Calculated properties

When trigonal Al4GaInN6 (space group P3m1) is calculated with PET-MAD-S 1.6 (machine-learned potential), the volume is 11.4 Å³ per atom.
When tetragonal RhPt2Zr2Y (space group I4mm) is calculated with DFT (r2SCAN), the density of states within about 0.4 eV of the Fermi level is 0.698 states/eV per atom and the highest zone-centre vibration of the computed cell is 203.6 cm⁻¹.
We ran PET-OMat-S (machine-learned potential) on monoclinic strontium metavanadate (SrV2O6) (space group C2/m) and found that its bulk modulus is 59 GPa.
When tetragonal IrTi2 (space group I4/mcm) is calculated with PBEsol+DMFT, the largest lasting moment of a d shell in the paramagnet is 0.198 μB, the largest instantaneous moment of a d shell is 1.606 μB and the mass enhancement of the quasiparticles is 1.206.
We ran SCAN on V (space group Pm-3n) and found that its density of states within about 0.2 eV of the Fermi level is 1.209 states/eV per atom and its energy relative to the bcc structure is 45.13 meV/atom.
We ran r2SCAN+SOC on cubic HfAg3LiSe4 (space group P-43m) and found that its formation energy is -0.78 eV per atom.
We ran SevenNet-0 (machine-learned potential) on orthorhombic Rb5H4Cl (space group Immm) and found that its lowest optical phonon at the zone centre (negative if imaginary) is 31.58 cm⁻¹.
When NbS2 (space group R-3m) is calculated with BEEF-vdW, the volume is 21.3 Å³ per atom.
We ran DFT (PBEsol) on Nb2CSb MAX phase and found that its phonon-limited resistivity at 300 K is 32.2 μΩ cm.
We ran DFT (PBEsol) on Ba2Ag2SeTeBr2 (space group P4mm) and found that its volume is 28.1 Å³ per atom.
We ran hybrid DFT (HSE06) on rhombohedral ZnSnS2 (space group R3m) (+1.5% (0001) biaxial strain, out-of-plane dimension fixed) and found that its calculated smallest direct gap is 1.718 eV.
When tetragonal Al3Fe2Ca (space group P4/mmm) (sheared by +2.25% between the [110] and [001] axes) is calculated with DFT (PBEsol) (remark: doubtful: it relaxed to a cell whose proportions differ from the given one's by over 8%), the magnetic moment is 0.18 μB per atom.
When tetragonal ZnHgMg2Se4 (space group I-42m) is calculated with DFT (PBEsol), the elastic Debye temperature is 208.4 K.
We ran DFT (r2SCAN) on cubic rubidium hexafluorotantalate (RbTaF6) (space group Fm-3m) (under uniaxial strain of +2% in the [001] direction, other dimensions fixed) and found that its static dielectric constant is 3.5.
When trigonal Cu2NaKSe2 (space group P-3m1) ((0001)-plane biaxial strain: -2%) is calculated with r2SCAN+D4, the calculated smallest direct gap is 0.553 eV.
We ran DFT (PBEsol) on MgZn4SeTe4 (space group R3m) (at 4 GPa) and found that its calculated smallest direct gap is 0.838 eV.